Computed values

Compound; Symmetry; Theory; ΔE_f [eV per atom]
tetragonal KCu₂S₂; I4/mmm; r²SCAN; -0.7
monoclinic Au₃TeI; P2₁/m; r²SCAN+rVV10; 0.0